Q: What does PBE+D3(BJ) give for GaAl4P5 [Cm] (+2% biaxial strain in the (001) plane)?
A: The calculated direct band gap is 1.843 eV.

Q: What does PBEsol+D3(BJ) give for KTlF4 [I4/mcm] (remark: doubtful)?
A: The hole effective mass (harmonic mean over directions) is 3.668 mₑ.

Q: What does PET-OMAD-S (machine-learned potential) give for SbAlNP [P3m1]?
A: The mean atomic volume is 19.0 A^3/atom.

Task: estimate the PET-MAD-S 1.6 (machine-learned potential) result for Rb3Cl2Br [P-6m2] (remark: without LO-TO splitting).
Answer: top zone-centre optical mode 162 cm^-1